Relaxed structures from a DFT study of these cases:
- an O vacancy with added F near the interface of amorphous HfO2 on amorphous Al2O3
- an O vacancy near the interface of amorphous HfO2 on amorphous Al2O3

They can include metastable forms and reference structures, such as a clean host or a free molecule. Learned potentials proposed many of the starting structures, and made any amorphous part.

A periodic cell (Al52FHf40O157, charge +2, net moment 1 μB), relaxed in r2SCAN:
250
Lattice="11 0 0 0 11 0 0 0 23.3476" pbc="T T T"
Al 3.301 7.151 0.012
O 0.74 4.501 0.137
Hf 0.051 6.541 0.219
Hf 1.194 9.48 0.332
Hf 4.686 2.307 0.445
O 9.662 3.071 0.502
O 3.753 5.443 0.529
O 2.424 0.149 0.558
O 7.1 7.252 0.644
Hf 8.156 1.835 0.808
Hf 4.508 9.989 0.96
Hf 8.067 8.932 1.086
O 1.74 7.587 1.171
O 10.059 8.22 1.15
O 4.41 7.829 1.327
O 8.581 10.978 1.499
O 7.488 4.973 1.572
O 0.963 1.9 1.679
Hf 5.37 5.825 1.809
O 6.31 9.82 1.793
O 4.399 1.179 2.03
O 5.067 3.774 1.979
O 10.193 5.634 2.027
Hf 0.024 3.723 2.095
O 0.929 9.801 2.38
O 7.068 1.772 2.661
O 3.481 9.941 2.688
Hf 2.348 0.707 2.758
O 1.65 4.338 2.955
Hf 2.907 8.007 3.058
Hf 10.697 8.26 3.125
O 8.436 9.008 3.167
Hf 8.445 5.257 3.299
O 3.906 6.277 3.31
Hf 7.373 10.877 3.346
O 9.513 3.459 3.513
O 6.607 6.437 3.501
Hf 5.26 2.641 3.67
O 1.218 7.082 3.679
O 3.459 1.835 4.152
O 9.422 6.947 4.185
O 7.051 3.983 4.36
O 8.938 0.528 4.504
O 1.251 0.837 4.457
Hf 2.509 5.155 4.452
O 4.452 4.253 4.645
Hf 7.455 7.932 4.721
O 6.336 9.727 4.719
Hf 8.363 2.485 5.037
O 3.193 8.468 4.99
O 10.783 9.112 4.955
O 6.414 1.575 5.189
Hf 10.743 0.068 5.467
O 1.885 3.54 5.553
Hf 5.81 5.503 5.553
O 7.783 6.03 5.749
O 5.712 7.518 5.824
O 1.375 6.093 6.039
Hf 4.641 9.272 5.995
O 4.148 0.253 6.102
Hf 2.601 1.631 6.082
O 10.078 5.096 6.142
Hf 10.473 7.183 6.086
O 10.264 2.061 6.169
O 8.562 8.6 6.227
F 3.826 5.847 6.549
O 1.409 0.006 6.841
O 8.09 3.169 6.901
O 4.333 2.838 7.042
Hf 0.645 4.131 7.017
Hf 5.629 1.242 7.198
O 0.838 8.236 7.337
O 9.895 10.624 7.404
O 7.706 0.807 7.544
O 6.238 5.04 7.503
Hf 8.421 5.092 7.498
Hf 2.433 7.044 7.642
Hf 7.926 9.819 7.616
O 5.873 10.082 7.685
O 1.599 2.426 7.834
O 3.676 8.68 7.826
O 9.556 6.921 7.869
Hf 9.414 1.791 8.066
O 10.056 3.804 8.414
O 1.482 5.366 8.395
Hf 0.653 10.002 8.385
O 3.894 0.785 8.696
Hf 4.89 4.04 8.655
O 6.012 2.38 8.938
O 3.991 6.023 9.296
O 10.992 0.805 9.378
O 8.476 9.256 9.404
Hf 4.309 9.901 9.401
Hf 2.225 1.684 9.632
O 8.362 5.468 9.558
O 3.171 3.576 9.678
O 1.945 7.422 9.828
O 2.142 10.358 9.774
Hf 9.415 7.281 9.881
O 8.873 2.165 10.001
O 5.872 8.436 9.999
O 0.059 8.6 9.964
Hf 2.111 5.237 10.3
O 0.807 3.716 10.524
Hf 9.584 4.024 10.529
O 5.846 10.921 10.459
O 5.601 4.027 10.785
Hf 5.616 1.881 10.879
Hf 4.704 7.073 10.89
O 10.582 6 10.977
O 3.652 8.816 11.136
Hf 7.288 9.608 11.091
O 3.724 1.555 11.246
Hf 10.18 0.867 11.312
Hf 1.542 8.955 11.445
O 8.424 7.863 11.518
O 1.294 1.429 11.597
O 8.234 0.296 11.777
O 3.184 6.042 11.921
O 6.236 6.449 12.048
O 10.191 2.716 12.129
O 8.269 4.391 12.052
Al 6.544 4.685 12.092
O 10.965 10.12 12.096
Al 0.903 3.162 12.228
Al 2.759 1.215 12.731
O 6.462 2.112 12.701
Al 10.77 6.258 12.756
O 1.111 7.464 12.821
O 0.725 4.787 13.049
Al 7.544 7.309 13.008
O 6.858 9.074 13.001
O 2.141 10.42 13.175
Al 8.115 1.334 13.349
O 2.273 2.904 13.36
O 9.109 6.295 13.545
O 4.259 0.623 13.622
Al 2.756 6.608 13.608
O 9.826 0.732 13.669
O 6.603 4.571 13.877
Al 0.33 10.67 13.884
Al 8.393 4.528 14.005
O 3.559 8.194 13.957
Al 5.615 1.549 14.197
O 8.634 2.792 14.311
Al 3.596 10.006 14.262
O 4.386 5.858 14.418
O 7.008 0.471 14.517
Al 1.546 4.094 14.673
O 6.775 7.283 14.742
Al 6.836 9.707 14.671
O 0.881 1.192 14.864
Al 10.231 2.113 14.915
Al 4.908 7.522 15
Al 5.383 4.606 15.129
O 1.969 5.845 15.059
O 10.829 9.624 15.206
O 10.837 3.824 15.295
O 5.179 9.482 15.282
O 5.205 2.797 15.391
O 8.227 9.175 15.621
O 8.432 5.193 15.799
O 3.072 10.807 15.762
Al 8.207 7.305 15.918
Al 2.195 1.341 16.04
O 2.399 3.194 15.986
O 9.981 7.072 16.207
O 9.663 1.203 16.325
Al 10.253 5.182 16.43
Al 9.322 10.405 16.368
Al 0.063 8.443 16.503
O 4.307 7.316 16.657
Al 2.296 6.259 16.807
O 5.851 4.889 16.873
Al 4.336 10.306 17.005
O 1.632 7.916 17.148
Al 5.512 2.392 17.163
O 5.316 0.715 17.326
O 7.253 2.845 17.35
Al 7.637 4.654 17.328
O 0.743 5.489 17.334
O 7.351 7.168 17.492
Al 8.52 1.651 17.565
O 10.353 9.681 17.634
O 8.019 10.971 17.614
O 2.502 1.546 17.744
Al 2.546 3.387 17.779
Al 5.602 7.615 17.807
O 9.6 4.377 17.934
O 3.203 5.171 17.901
O 5.514 9.332 18.016
O 2.955 10.07 18.197
O 4.419 3.159 18.418
Al 4.915 4.975 18.457
Al 2.116 8.656 18.686
Al 6.853 10.261 18.693
O 1.179 3.533 18.946
Al 0.172 5.03 19.013
O 9.122 2.057 19.142
O 7.617 5.122 19.068
O 5.324 6.583 19.179
Al 10.694 10.373 19.236
Al 2.689 0.505 19.251
Al 7.994 6.978 19.279
O 0.858 0.632 19.545
O 9.711 6.903 19.512
O 7.617 8.864 19.517
Al 8.822 3.845 19.59
O 0.686 8.991 19.683
O 1.114 6.255 19.949
O 3.067 7.915 19.939
O 6.7 0.436 20.1
Al 1.004 2.298 20.198
O 2.757 1.986 20.295
O 5.365 4.437 20.276
Al 3.984 3.208 20.385
Al 0.002 7.558 20.448
O 9.452 10.783 20.395
Al 8.265 1.283 20.541
O 10.278 4.236 20.537
O 3.79 10.642 20.539
Al 2.686 6.306 20.767
O 7.862 3.058 20.898
Al 5.714 6.096 20.989
O 7.264 6.978 21.03
O 2.987 4.53 21.12
Al 3.981 8.89 21.141
Al 7.239 8.725 21.227
Al 5.283 0.32 21.267
O 5.073 2.252 21.432
O 5.658 9.382 21.59
Al 6.387 3.499 21.652
O 4.318 6.972 21.725
O 0.472 2.401 21.908
Al 9.548 10.625 22.137
O 0.077 8.089 22.168
O 8.469 1.001 22.325
Al 10.369 3.863 22.326
O 6.361 5.105 22.438
O 1.933 6.34 22.422
O 8.397 9.302 22.447
O 9.438 5.54 22.72
O 3.101 8.965 22.779
Al 2.501 4.557 22.891
O 0.081 10.951 22.905
O 5.162 0.416 23.052
O 2.812 2.794 23.241
Al 1.342 1.533 23.279
O 6.619 2.737 23.32
Al 7.77 5.744 23.306

A periodic cell (Al52FHf40O157, charge +3), relaxed in r2SCAN:
250
Lattice="11 0 0 0 11 0 0 0 23.3476" pbc="T T T"
Al 3.315 7.153 0.022
O 0.755 4.499 0.142
Hf 0.062 6.538 0.235
Hf 1.202 9.482 0.337
Hf 4.69 2.293 0.449
O 9.668 3.068 0.506
O 3.771 5.442 0.528
O 2.43 0.149 0.555
O 7.117 7.249 0.632
Hf 8.161 1.834 0.815
Hf 4.516 9.992 0.979
Hf 8.076 8.931 1.089
O 1.754 7.59 1.171
O 10.067 8.217 1.155
O 4.422 7.826 1.338
O 8.59 10.978 1.491
O 7.486 4.963 1.575
O 0.974 1.904 1.677
Hf 5.377 5.819 1.822
O 6.32 9.818 1.797
O 4.408 1.159 2.027
O 5.066 3.765 1.981
O 10.191 5.624 2.02
Hf 0.031 3.719 2.108
O 0.925 9.815 2.375
O 7.066 1.77 2.654
O 3.475 9.936 2.693
Hf 2.344 0.702 2.758
O 1.648 4.351 2.968
Hf 2.916 8 3.064
Hf 10.696 8.283 3.136
O 8.446 9.016 3.17
Hf 8.451 5.257 3.302
O 3.915 6.266 3.323
Hf 7.378 10.879 3.355
O 9.515 3.458 3.517
O 6.615 6.439 3.498
Hf 5.268 2.636 3.674
O 1.217 7.092 3.676
O 3.464 1.83 4.147
O 9.425 6.948 4.179
O 7.05 3.986 4.362
O 8.939 0.538 4.506
O 1.247 0.846 4.452
Hf 2.502 5.163 4.475
O 4.446 4.243 4.657
Hf 7.46 7.934 4.721
O 6.348 9.732 4.732
Hf 8.367 2.492 5.045
O 3.192 8.47 4.987
O 10.785 9.124 4.963
O 6.417 1.574 5.182
Hf 10.743 0.082 5.473
O 1.883 3.537 5.551
Hf 5.805 5.506 5.554
O 7.78 6.04 5.755
O 5.717 7.521 5.82
O 1.349 6.091 6.044
Hf 4.638 9.263 6.004
O 4.144 0.247 6.089
Hf 2.6 1.628 6.078
O 10.058 5.088 6.128
Hf 10.469 7.181 6.087
O 10.265 2.074 6.176
O 8.573 8.591 6.227
F 3.814 5.87 6.54
O 1.395 0.024 6.843
O 8.086 3.171 6.908
O 4.322 2.831 7.026
Hf 0.629 4.127 7.005
Hf 5.628 1.233 7.192
O 0.835 8.243 7.342
O 9.878 10.635 7.407
O 7.697 0.812 7.528
O 6.234 5.019 7.485
Hf 8.414 5.096 7.504
Hf 7.911 9.824 7.594
Hf 2.413 7.051 7.685
O 5.862 10.087 7.68
O 1.6 2.419 7.827
O 3.687 8.668 7.832
O 9.569 6.908 7.873
Hf 9.396 1.801 8.071
O 10.053 3.814 8.418
O 1.532 5.311 8.372
Hf 0.616 9.999 8.392
O 3.883 0.779 8.673
Hf 4.897 4.036 8.666
O 6.004 2.36 8.936
O 4.086 5.949 9.319
O 10.993 0.833 9.371
O 8.408 9.246 9.383
Hf 4.295 9.897 9.406
Hf 2.223 1.665 9.627
O 8.344 5.473 9.556
O 3.176 3.532 9.678
O 2.014 7.335 9.821
O 2.128 10.348 9.761
Hf 9.402 7.312 9.879
O 8.861 2.176 10.002
O 5.838 8.443 10.012
O 10.972 8.695 9.952
Hf 2.155 5.24 10.283
O 5.84 10.923 10.441
O 0.787 3.779 10.547
Hf 9.579 4.046 10.526
O 5.611 4.001 10.788
Hf 5.617 1.873 10.883
Hf 4.668 7.082 10.891
O 10.53 6.036 11.001
Hf 7.268 9.612 11.088
O 3.724 1.516 11.244
O 3.623 8.837 11.151
Hf 10.177 0.871 11.3
Hf 1.509 8.915 11.374
O 8.393 7.873 11.519
O 1.288 1.45 11.588
O 8.232 0.293 11.777
O 3.186 6.016 11.954
O 10.176 2.713 12.126
O 8.263 4.411 12.065
Al 6.534 4.696 12.084
O 6.202 6.455 12.053
O 10.971 10.125 12.092
Al 0.885 3.181 12.227
Al 2.744 1.215 12.727
O 6.462 2.101 12.708
Al 10.741 6.27 12.766
O 1.103 7.459 12.824
Al 7.514 7.321 13.003
O 6.825 9.079 13.007
O 0.668 4.787 13.097
O 2.13 10.433 13.18
Al 8.116 1.332 13.347
O 2.259 2.917 13.357
O 4.241 0.636 13.648
O 9.078 6.322 13.57
Al 2.716 6.632 13.598
O 9.823 0.728 13.678
O 6.586 4.569 13.875
Al 0.333 10.666 13.872
Al 8.38 4.533 13.991
O 3.547 8.195 13.973
Al 5.614 1.547 14.2
O 8.639 2.801 14.311
Al 3.573 10.009 14.258
O 4.371 5.854 14.446
O 7.009 0.474 14.531
Al 1.541 4.094 14.674
O 6.752 7.28 14.749
Al 6.829 9.71 14.673
O 0.88 1.197 14.863
Al 10.23 2.109 14.915
Al 4.899 7.528 15
Al 5.374 4.595 15.131
O 1.974 5.849 15.068
O 10.831 9.626 15.208
O 10.844 3.814 15.339
O 5.171 9.484 15.3
O 5.205 2.794 15.4
O 8.229 9.164 15.608
O 8.434 5.188 15.8
O 3.058 10.793 15.778
Al 8.211 7.296 15.894
Al 2.195 1.341 16.03
O 2.405 3.196 15.987
O 9.99 7.067 16.208
O 9.665 1.199 16.326
Al 9.326 10.4 16.349
Al 10.254 5.188 16.424
Al 0.065 8.447 16.502
O 4.29 7.31 16.664
Al 2.331 6.279 16.803
O 5.844 4.888 16.876
Al 4.351 10.29 16.991
Al 5.51 2.388 17.164
O 1.633 7.92 17.158
O 5.295 0.716 17.33
Al 7.619 4.646 17.308
O 0.747 5.513 17.344
O 7.253 2.842 17.353
O 7.365 7.157 17.486
Al 8.515 1.639 17.558
O 10.345 9.678 17.632
O 8.008 10.964 17.592
O 2.496 1.547 17.742
Al 2.55 3.393 17.776
Al 5.613 7.605 17.799
O 9.607 4.39 17.95
O 3.201 5.172 17.901
O 5.53 9.321 18.018
O 2.973 10.068 18.205
O 4.413 3.158 18.417
Al 4.907 4.973 18.456
Al 2.118 8.654 18.697
Al 6.875 10.244 18.694
O 1.172 3.557 18.934
Al 0.159 5.079 19.041
O 9.135 2.045 19.13
O 7.651 5.116 19.052
Al 2.684 0.513 19.249
O 5.335 6.575 19.171
Al 10.69 10.376 19.231
Al 8.03 6.993 19.264
O 0.854 0.643 19.527
O 9.756 6.851 19.499
O 7.677 8.864 19.505
Al 8.84 3.817 19.594
O 0.685 8.995 19.684
O 3.082 7.923 19.941
O 1.141 6.268 19.961
O 6.712 0.432 20.083
Al 0.977 2.313 20.193
O 2.743 2.01 20.274
O 5.392 4.435 20.26
Al 3.998 3.209 20.382
O 9.46 10.787 20.401
Al 8.272 1.274 20.539
O 10.293 4.218 20.54
Al 0.019 7.56 20.463
O 3.776 10.662 20.537
Al 2.712 6.314 20.78
O 7.863 3.046 20.882
Al 5.735 6.096 20.99
O 7.284 6.979 20.995
O 3.016 4.537 21.116
Al 3.991 8.891 21.147
Al 7.263 8.723 21.215
Al 5.298 0.318 21.256
O 5.082 2.244 21.415
O 5.674 9.388 21.526
Al 6.398 3.49 21.655
O 4.338 6.974 21.722
O 0.477 2.399 21.909
Al 9.552 10.63 22.148
O 0.084 8.085 22.174
O 8.469 1.004 22.323
Al 10.381 3.863 22.344
O 6.392 5.103 22.42
O 1.95 6.338 22.427
O 8.403 9.302 22.444
O 9.453 5.536 22.716
O 3.123 8.966 22.781
Al 2.515 4.557 22.896
O 0.09 10.951 22.903
O 5.162 0.401 23.039
O 2.824 2.791 23.229
Al 1.347 1.532 23.28
O 6.617 2.731 23.316
Al 7.787 5.733 23.319

A periodic cell (Al52FHf40O157, net moment 1 μB), relaxed in r2SCAN:
250
Lattice="11 0 0 0 11 0 0 0 23.3476" pbc="T T T"
O 0.748 4.512 0.129
Hf 0.039 6.556 0.198
Hf 4.694 2.301 0.437
Hf 1.304 9.441 0.399
O 9.681 3.063 0.51
O 3.761 5.447 0.497
O 2.486 0.167 0.642
O 7.119 7.256 0.617
Hf 8.177 1.834 0.826
Hf 4.402 9.989 1.018
O 1.727 7.483 1.143
Hf 8.042 8.947 1.096
O 10.074 8.243 1.158
O 4.4 7.845 1.305
O 8.598 10.986 1.511
O 7.473 4.97 1.583
O 0.98 1.915 1.701
O 6.301 9.84 1.788
Hf 5.306 5.853 1.857
O 5.065 3.805 1.957
O 10.166 5.634 2.019
O 4.437 1.264 2.069
Hf 0.034 3.738 2.104
O 1.055 9.694 2.47
O 7.093 1.802 2.668
Hf 2.419 0.751 2.82
O 3.628 10.066 2.913
O 1.642 4.374 2.967
Hf 2.827 8.141 2.96
Hf 10.672 8.245 3.14
O 8.413 9.013 3.17
Hf 8.431 5.259 3.298
O 3.84 6.345 3.265
Hf 7.335 10.887 3.347
O 9.509 3.463 3.512
O 6.59 6.451 3.506
Hf 5.264 2.699 3.667
O 1.184 7.074 3.679
O 3.465 1.914 4.18
O 9.396 6.948 4.19
O 7.044 3.995 4.366
Hf 2.476 5.274 4.441
O 8.923 0.526 4.5
O 1.251 0.873 4.462
O 4.446 4.335 4.609
Hf 7.437 7.943 4.728
O 6.337 9.743 4.745
Hf 8.357 2.482 5.025
O 3.139 8.454 4.973
O 10.757 9.123 4.963
O 6.398 1.581 5.165
Hf 10.745 0.085 5.469
O 1.892 3.599 5.545
Hf 5.784 5.532 5.582
O 7.757 6.056 5.766
O 5.688 7.542 5.824
Hf 4.571 9.279 5.949
O 4.11 0.267 6.08
Hf 2.588 1.677 6.094
O 10.056 5.104 6.123
O 1.333 6.13 6.065
Hf 10.468 7.195 6.086
O 10.248 2.071 6.154
O 8.551 8.596 6.235
F 3.805 5.888 6.576
O 1.374 0.038 6.841
O 8.087 3.183 6.889
O 4.323 2.846 7.019
Hf 0.644 4.161 6.997
Hf 5.602 1.239 7.173
O 0.817 8.266 7.351
O 9.853 10.651 7.399
O 7.68 0.833 7.5
O 6.24 5.017 7.497
Hf 8.415 5.105 7.494
Hf 7.874 9.845 7.575
Hf 2.396 7.086 7.716
O 5.836 10.108 7.669
O 1.585 2.452 7.824
O 3.674 8.697 7.816
O 9.571 6.914 7.871
Hf 9.383 1.818 8.055
O 10.053 3.822 8.406
O 1.56 5.309 8.371
Hf 0.585 10.018 8.394
O 3.853 0.787 8.663
Hf 4.904 4.027 8.666
O 5.997 2.342 8.934
O 10.975 0.853 9.366
O 4.149 5.906 9.352
O 8.371 9.255 9.36
Hf 4.276 9.917 9.396
O 8.347 5.478 9.545
Hf 2.219 1.679 9.606
O 3.187 3.524 9.688
O 2.094 7.315 9.821
O 2.108 10.354 9.751
Hf 9.415 7.343 9.867
O 10.943 8.729 9.935
O 8.844 2.195 9.986
O 5.814 8.453 10.005
Hf 2.191 5.252 10.279
O 5.836 10.93 10.424
O 0.787 3.81 10.543
Hf 9.581 4.059 10.509
O 5.633 3.979 10.798
Hf 5.619 1.877 10.887
Hf 4.62 7.115 10.889
O 10.516 6.06 10.999
Hf 7.25 9.614 11.07
O 3.728 1.512 11.24
O 3.617 8.897 11.175
Hf 10.182 0.863 11.295
Hf 1.5 8.901 11.338
O 8.38 7.882 11.502
O 1.291 1.462 11.57
O 8.234 0.29 11.764
O 3.195 6.002 11.979
O 6.183 6.476 12.037
O 10.174 2.71 12.106
O 8.268 4.425 12.056
Al 6.539 4.724 12.07
O 10.98 10.133 12.1
Al 0.881 3.189 12.211
Al 2.747 1.215 12.716
O 6.474 2.088 12.711
Al 10.747 6.277 12.76
O 1.108 7.463 12.818
Al 7.508 7.329 12.99
O 6.83 9.09 13.001
O 0.653 4.784 13.087
O 2.135 10.454 13.188
Al 8.119 1.331 13.339
O 2.25 2.916 13.347
O 4.254 0.642 13.638
O 9.078 6.335 13.56
Al 2.738 6.623 13.617
O 9.823 0.731 13.674
O 6.594 4.588 13.859
Al 0.342 10.668 13.866
Al 8.383 4.536 13.981
O 3.549 8.2 13.982
Al 5.625 1.544 14.204
Al 3.578 10.018 14.249
O 8.636 2.801 14.302
O 7.022 0.47 14.53
O 4.378 5.869 14.462
Al 1.531 4.085 14.666
O 6.762 7.294 14.741
Al 6.837 9.707 14.672
O 0.874 1.194 14.872
Al 10.227 2.106 14.912
Al 4.902 7.532 15.014
Al 5.39 4.616 15.125
O 1.955 5.837 15.059
O 10.832 9.626 15.203
O 10.838 3.802 15.322
O 5.181 9.493 15.293
O 5.222 2.811 15.381
O 8.236 9.167 15.613
O 8.431 5.191 15.79
O 3.065 10.793 15.764
Al 8.218 7.288 15.89
Al 2.2 1.333 16.032
O 2.406 3.19 15.978
O 9.992 7.062 16.197
O 9.658 1.198 16.323
Al 10.25 5.164 16.424
Al 9.332 10.4 16.356
Al 0.067 8.44 16.493
O 4.331 7.346 16.68
Al 2.274 6.238 16.803
O 5.868 4.882 16.872
Al 4.361 10.291 16.984
Al 5.516 2.397 17.147
O 1.636 7.904 17.13
O 5.301 0.726 17.274
Al 7.653 4.638 17.329
O 0.733 5.473 17.334
O 7.259 2.832 17.36
O 7.38 7.164 17.485
Al 8.527 1.638 17.574
O 10.363 9.678 17.631
O 8.029 10.959 17.614
O 2.499 1.538 17.737
Al 2.547 3.376 17.774
Al 5.636 7.623 17.812
O 9.591 4.341 17.916
O 3.208 5.168 17.885
O 5.558 9.342 18.032
O 2.979 10.058 18.18
O 4.419 3.156 18.4
Al 4.92 4.973 18.445
Al 2.144 8.639 18.662
Al 6.912 10.23 18.726
O 1.179 3.524 18.944
Al 0.167 5.03 19.017
O 9.151 2.029 19.145
O 7.639 5.108 19.069
Al 2.714 0.493 19.238
O 5.356 6.572 19.167
Al 10.723 10.356 19.24
Al 8.035 6.955 19.268
O 0.886 0.615 19.546
O 9.763 6.835 19.459
O 7.71 8.847 19.517
Al 8.837 3.82 19.587
O 0.712 8.964 19.66
O 1.155 6.242 19.913
O 3.109 7.895 19.895
O 6.748 0.418 20.112
Al 1.026 2.287 20.203
O 2.778 1.978 20.278
O 5.384 4.422 20.25
Al 4.008 3.195 20.375
Al 0.028 7.526 20.421
O 9.508 10.764 20.426
O 10.286 4.231 20.532
O 3.818 10.636 20.508
Al 8.314 1.256 20.564
Al 2.721 6.294 20.742
O 7.883 3.028 20.89
Al 5.752 6.079 20.973
O 7.298 6.971 21.004
O 3.009 4.515 21.1
Al 4.016 8.876 21.103
Al 7.293 8.714 21.228
Al 5.304 0.293 21.273
O 5.102 2.231 21.405
O 5.699 9.371 21.51
Al 6.411 3.475 21.641
O 4.35 6.954 21.694
O 0.488 2.401 21.909
O 0.02 8.041 22.125
Al 9.629 10.612 22.18
O 8.543 0.997 22.343
Al 10.378 3.859 22.334
O 6.399 5.083 22.4
O 1.946 6.335 22.373
O 8.42 9.32 22.459
O 9.424 5.503 22.718
O 3.104 8.942 22.691
Al 2.503 4.557 22.874
O 0.174 10.958 22.943
O 5.112 0.389 23.05
O 2.821 2.793 23.229
Al 1.342 1.511 23.311
O 6.633 2.709 23.307
Al 7.767 5.722 23.328
Al 3.308 7.146 23.325
